compound & space group & method & electrons per atom (filled shells, Ag 4d) & band centre from the valence band top (filled shells, Ag 4d) [eV] & electrons per atom (filled shells, Y 4d) & electrons per atom (filled shells, Hf 5d) & electrons per atom (filled shells, S 3p) & band centre from the valence band top (filled shells, S 3p) [eV] \\
\hline
orthorhombic YAgHfS4 & Imma & DFT-r2SCAN & 9.8 & -2.96 & 1.7 & 2.5 & 4.8 & -2.70 \\